DFT results

formula, symmetry, theory, remark, result
tetragonal Ca2TiVN4, #99, r2SCAN meta-GGA, -, highest magnetic moment on any atom 0.64 Bohr magnetons; magnetisation μ_0M 0.00 T; E(lowest non-FM order) − E(FM) -47 meV per magnetic atom
triclinic Cu2PtRuO5, #2, r2SCAN meta-GGA, -, highest magnetic moment on any atom 0.74 Bohr magnetons; magnetisation μ_0M 0.01 T; Fermi-level spin polarization magnitude 28 %
Fe5Pd6Pt7, Pmm2, r2SCAN meta-GGA, -, highest magnetic moment on any atom 3.44 Bohr magnetons; magnetisation μ_0M 0.92 T; Fermi-level spin polarization magnitude 48 %; E(lowest non-FM order) − E(FM) 32.2 meV per magnetic atom
Co5O4(AsO4), F-43m, r²SCAN+U, -, highest magnetic moment on any atom 2.78 Bohr magnetons; magnetisation μ_0M 0.64 T; E(lowest non-FM order) − E(FM) -111 meV per magnetic atom
monoclinic Ni2In2O5, #12, r²SCAN+U, -, highest magnetic moment on any atom 1.67 Bohr magnetons; magnetisation μ_0M 0.00 T; E(lowest non-FM order) − E(FM) -36 meV per magnetic atom
Ca3Fe2Cu2As4, Pm, r2SCAN meta-GGA, -, highest magnetic moment on any atom 2.92 Bohr magnetons; magnetisation μ_0M 0.00 T; Fermi-level spin polarization magnitude 0.00 %; E(lowest non-FM order) − E(FM) -81 meV per magnetic atom
AgInO(AsO4), P21/c, r²SCAN+rVV10, -, highest magnetic moment on any atom 0.42 Bohr magnetons; magnetisation μ_0M 0.00 T; E(lowest non-FM order) − E(FM) -5 meV per magnetic atom
monoclinic Ba3RuO5, #11, r2SCAN meta-GGA, the magnetic order is undecided, highest magnetic moment on any atom 1.13 Bohr magnetons; magnetisation μ_0M 0.15 T; Fermi-level spin polarization magnitude 100 %; E(lowest non-FM order) − E(FM) 0.0 meV per magnetic atom
triclinic Bi5Mn7O18, #2, r2SCAN meta-GGA, -, highest magnetic moment on any atom 3.28 Bohr magnetons; magnetisation μ_0M 0.00 T; E(lowest non-FM order) − E(FM) -22 meV per magnetic atom
orthorhombic Y2Cu2O5, #62, r²SCAN+U, -, highest magnetic moment on any atom 0.62 Bohr magnetons; magnetisation μ_0M 0.00 T; E(lowest non-FM order) − E(FM) -42 meV per magnetic atom
CaMnTiN3, C2/m, r²SCAN+U, -, highest magnetic moment on any atom 3.16 Bohr magnetons; magnetisation μ_0M 0.00 T; E(lowest non-FM order) − E(FM) -120 meV per magnetic atom
cubic UMnIrSn, #216, r2SCAN meta-GGA, -, highest magnetic moment on any atom 3.90 Bohr magnetons; magnetisation μ_0M 0.28 T; Fermi-level spin polarization magnitude 49 %; E(lowest non-FM order) − E(FM) -284 meV per magnetic atom
tetragonal MnFePt2, #123, r2SCAN meta-GGA, -, highest magnetic moment on any atom 3.94 Bohr magnetons; magnetisation μ_0M 0.00 T; Fermi-level spin polarization magnitude 0.00 %; E(lowest non-FM order) − E(FM) -81 meV per magnetic atom
triclinic Sc2CrMoN5, #2, r2SCAN meta-GGA, -, highest magnetic moment on any atom 2.18 Bohr magnetons; magnetisation μ_0M 0.00 T; E(lowest non-FM order) − E(FM) -74 meV per magnetic atom
SrCuF6, P-1, r2SCAN meta-GGA, -, highest magnetic moment on any atom 0.55 Bohr magnetons; magnetisation μ_0M 0.00 T; E(lowest non-FM order) − E(FM) -5 meV per magnetic atom
monoclinic Sn2IrO6, #14, r²SCAN+rVV10, the magnetic order is undecided, highest magnetic moment on any atom 0.07 Bohr magnetons; magnetisation μ_0M 0.01 T; Fermi-level spin polarization magnitude 7 %; E(lowest non-FM order) − E(FM) 1 meV per magnetic atom
Co2O(PO4), C2/c, HSE06 hybrid DFT, -, highest magnetic moment on any atom 3.02 Bohr magnetons; magnetisation μ_0M 0.00 T
cubic Co2CrSi, #225, r2SCAN meta-GGA, -, highest magnetic moment on any atom 2.05 Bohr magnetons; magnetisation μ_0M 1.07 T; Fermi-level spin polarization magnitude 100 %; E(lowest non-FM order) − E(FM) 110 meV per magnetic atom
orthorhombic MgNiBO4, #62, r²SCAN+U, the magnetic order is undecided, highest magnetic moment on any atom 0.99 Bohr magnetons; magnetisation μ_0M 0.19 T; E(lowest non-FM order) − E(FM) 1 meV per magnetic atom
monoclinic GeV2Se5, #6, r²SCAN+rVV10, the magnetic order is undecided, highest magnetic moment on any atom 1.30 Bohr magnetons; magnetisation μ_0M 0.14 T; Fermi-level spin polarization magnitude 54 %; E(lowest non-FM order) − E(FM) 0.0 meV per magnetic atom
triclinic Cu2RuO3, #1, r2SCAN meta-GGA, -, highest magnetic moment on any atom 0.79 Bohr magnetons; magnetisation μ_0M 0.02 T; Fermi-level spin polarization magnitude 11 %
monoclinic NaMo(PO4)F, #15, r2SCAN meta-GGA, -, highest magnetic moment on any atom 1.66 Bohr magnetons; magnetisation μ_0M 0.00 T; E(lowest non-FM order) − E(FM) -12.6 meV per magnetic atom
MnCuZnP2, Immm, r²SCAN+rVV10, -, highest magnetic moment on any atom 1.64 Bohr magnetons; magnetisation μ_0M 0.00 T; Fermi-level spin polarization magnitude 0.00 %; E(lowest non-FM order) − E(FM) -74 meV per magnetic atom
cubic V6CoP, #200, r2SCAN meta-GGA, -, highest magnetic moment on any atom 1.12 Bohr magnetons; magnetisation μ_0M 0.00 T; Fermi-level spin polarization magnitude 0.00 %; E(lowest non-FM order) − E(FM) -9 meV per magnetic atom
triclinic CaVC, #1, r2SCAN meta-GGA, the magnetic order is undecided, highest magnetic moment on any atom 0.84 Bohr magnetons; magnetisation μ_0M 0.01 T; Fermi-level spin polarization magnitude 0.00 %; E(lowest non-FM order) − E(FM) 2 meV per magnetic atom
Hf2ZrTaFe8, P3m1, r2SCAN meta-GGA, -, highest magnetic moment on any atom 2.60 Bohr magnetons; magnetisation μ_0M 1.03 T; Fermi-level spin polarization magnitude 16 %; E(lowest non-FM order) − E(FM) 43 meV per magnetic atom
orthorhombic LuCuO3, #62, r²SCAN+U, -, highest magnetic moment on any atom 0.86 Bohr magnetons; magnetisation μ_0M 0.00 T; E(lowest non-FM order) − E(FM) -262.2 meV per magnetic atom
cubic Ba4Mo3TcO12, #229, r2SCAN meta-GGA, -, highest magnetic moment on any atom 1.29 Bohr magnetons; magnetisation μ_0M 0.00 T; Fermi-level spin polarization magnitude 0.00 %; E(lowest non-FM order) − E(FM) -90 meV per magnetic atom
monoclinic V4SiAs4, #11, r²SCAN+rVV10, -, highest magnetic moment on any atom 1.53 Bohr magnetons; magnetisation μ_0M 0.00 T; Fermi-level spin polarization magnitude 0.00 %; E(lowest non-FM order) − E(FM) -74 meV per magnetic atom
triclinic Fe3GaO6, #2, r²SCAN+U, -, highest magnetic moment on any atom 3.96 Bohr magnetons; magnetisation μ_0M 0.00 T; E(lowest non-FM order) − E(FM) -177 meV per magnetic atom
monoclinic Ni2Ga2O5, #11, r²SCAN+U, -, highest magnetic moment on any atom 1.71 Bohr magnetons; E(lowest non-FM order) − E(FM) -66 meV per magnetic atom
Cu3V2O8, P21/c, r²SCAN+U, -, highest magnetic moment on any atom 0.71 Bohr magnetons; magnetisation μ_0M 0.00 T; E(lowest non-FM order) − E(FM) -8 meV per magnetic atom